Computed values

## orthorhombic cobalt arsenide sulfide (CoAsS) (Pca2₁)
r2SCAN + spin-orbit coupling results
magnitude of the valence-band spin splitting: 17 meV
conduction band spin-splitting energy: 4 meV

## Ba3(BO3)As (P63/mmc)
GW (G0W0@r2SCAN) results
calculated electronic band gap: 2.96 eV

## rhombohedral Ba₂NiCuIn₆ (R3̄m)
r2SCAN results
EFG tensor eigenvalue Vzz for In: -11.4 ×10²¹ V/m²
ηQ(In): 0.45
In quadrupolar coupling constant CQ (absolute value): 212 MHz
frequency of the uppermost In NQR line: 34.8 MHz

## C10H20CdN10O10 (P-1)
r2SCAN+rVV10 results
C11: 23.5 GPa
C12: 13.2 GPa
C13: 12.2 GPa
C22: 53.3 GPa
C23: 33.9 GPa
C33: 71.9 GPa

## monoclinic Li₂CuNiF₆ (P2₁/c)
r2SCAN+U results
me* (DOS): 15 m₀
NC (300 K): 1.5e+21 per cm³
separation between the lowest conduction band and the next one of the same spin: 2.59 eV
effective hole mass for density of states calculations: 26 m₀
valence-band effective DOS at room temperature: 3.4e+21 per cm³
separation of the two highest valence bands in the VBM spin channel: 0.52 eV

## monoclinic Ag₄MnGe₂S₇ (Cc)
r2SCAN shifted to the HSE06 gap results
real part of the refractive index at 589 nm with the electric field 5° off the b axis: 2.71
refractive index (589 nm, 25° from c): 2.72
principal refractive index at 589 nm (28° from a): 2.82

## hexagonal LaYIn (P6₃/mmc)
r2SCAN results
hyperbolic window width: 0.00 eV
average interband contribution to Im(ε) in the 800–2500 nm range: 28

## Ti3Nb2Zn3 (Immm)
r2SCAN results
plasma frequency ωp: 3.13 eV
root-mean-square Fermi velocity: 2.97 ×10⁵ m/s
product of resistivity and mean free path: 15.8 ×10⁻¹⁶ Ω m²
minimum plasma energy ħω_p: 1.88 eV
highest plasma frequency ωp in any direction: 4.24 eV
ρ0λ along the best axis: 8.83 ×10⁻¹⁶ Ω m²

## triclinic C₁₀H₁₆Cl₄N₆Pd (P1̄)
r2SCAN+rVV10 results
electron m* (∥ b): 0.60 m₀

## rhombohedral stannic sulfide (SnS₂) (R3̄m)
r2SCAN+rVV10 results
energy above the convex hull: 26 meV/atom
cohesion energy: 3.70 eV atom⁻¹
density: 3.93 g/cm3
formation energy E_f calculated with spin–orbit coupling (SOC): -0.490 eV atom⁻¹
experiment: SnS2 (P-3m1): cohesive energy = 3.49 eV per atom (heats of formation), density = 4.5 g/cm³ (288 to 298 K), formation enthalpy = -167.4 kJ/mol, or -0.5783 eV/atom (298 K)

## monoclinic Ca₂AlRhO₆ (C2/m)
r2SCAN results
Al 3p electron count per atom (filled states): 0.6
aluminum 3p band centre (filled states only, Fermi level at zero): -4.95 eV
Rh 4d electron count per atom (filled states): 6.7
rhodium 4d band centre (filled states only, Fermi level at zero): -4.37 eV
O 2p electron count per atom (filled states): 5.1
oxygen 2p band centre (filled states only, Fermi level at zero): -3.13 eV

## monoclinic AgAuC₄S₄O₁₂F₁₂ (C2/c)
r2SCAN+rVV10 shifted to the HSE06 gap results
long-wavelength refractive index: 1.67
high-frequency dielectric constant ε∞: 2.78
refractive index n (λ = 589 nm): 1.65
long-wavelength refractive-index anisotropy: 0.138
birefringence Δn at 589 nm: 0.142
direct absorption onset at α = 1 μm⁻¹: 2.04 eV

## Sr2CaPd9 (R-3m)
r2SCAN results
mean Sr Bader volume: 17.4 Å3
mean Ca Bader volume: 14.2 Å3
mean Pd Bader volume: 19.9 Å3

## orthorhombic La₃Cu₂Zn₂Si₄ (Immm)
r2SCAN results
average interband contribution to Im(ε) in the 800–2500 nm range: 24

## KPdPu2Se4 (Cmcm)
r2SCAN+rVV10 results
density of states at the Fermi level with spin-orbit coupling: 0.89 per eV per atom

## Sr2LaZn2 (P4/mbm)
r2SCAN results
DOS at the Fermi level: 0.74 per eV per atom

## orthorhombic Ca₃Pt₂Bi₃ (Cmcm)
r2SCAN+rVV10 results
mean Ca Bader volume: 14.9 Å3
mean Pt Bader volume: 30.5 Å3
mean Bi Bader volume: 33.5 Å3

## Ni2Pt6B (Fm-3m)
r2SCAN results
net spin moment: 0.00 Bohr magnetons per atom

## orthorhombic Ca₂MgZn₂ (Cmmm)
r2SCAN results
hyperbolic window width: 0.00 eV
average interband contribution to Im(ε) in the 800–2500 nm range: 35

## orthorhombic Sr₂AgZn (Amm2)
r2SCAN results
first-neighbor distance r(Ag–Zn): 2.73 Å
first-neighbor distance r(Sr–Ag): 3.32 Å
first-neighbor distance r(Sr–Zn): 3.33 Å

## monoclinic Y₃Au₂Sn₄ (C2/m)
r2SCAN results
dip position in the reflection spectrum: 670 nm
minimum reflectance of the dip: 46 %

## orthorhombic TiNiH₃ (Cmcm)
r2SCAN results
dip position in the reflection spectrum: 410 nm
minimum reflectance of the dip: 34 %

## orthorhombic Ca₉B₂C₄Cl₈ (Cmcm)
r2SCAN results
me*[100]: 0.73 m₀
electron effective mass along c: 0.92 m₀
electron m* (∥ b): 1.1 m₀

## orthorhombic Ba₂SrMg₂ (Cmmm)
r2SCAN results
Ba 5p electron count per atom (filled states): 6.0
barium 5p band centre (filled states only, Fermi level at zero): -14.59 eV